Calculated properties

BiSb₃Y₄ in Cmmm, #65 by HSE06 (remark: doubtful: it includes the strain energy of another functional's geometry) → formation energy -1.34 eV per atom
CS2 in Pa-3 by PBE0 (remark: doubtful: it includes the strain energy of another functional's geometry) → energy relative to the Cmce structure 1601 meV/atom
FH₄Na₅ in R3̄m, #166, +1% biaxial strain in the (0001) plane by HSE06+BSE → binding energy of the lowest direct exciton 0.977 eV, energy of the lowest bright exciton 4.681 eV, refractive index at 589 nm with excitons 1.915
Al₃B₃N₃P₂Sb in P31m, #157, +0.75% biaxial strain in the (0001) plane by TASK → median energy of the optical transitions 6.369 eV
Ag₂NaS₃SeV in Cm, #8 by HSE06 → formation energy -0.69 eV per atom
Mg₄O₈SiSn in P3m1, #156, -1% uniaxial strain along [1-100] by HSE03 → theoretical band gap 4.52 eV
NpRh₂Ge₂ (neptunium rhodium germanide) in I4/mmm, #139, +4.5% uniaxial strain along [001] by LDA → volume 16.9 Å³ per atom
LiNbPt2 in P4/mmm by PBEsol → formation energy -0.63 eV per atom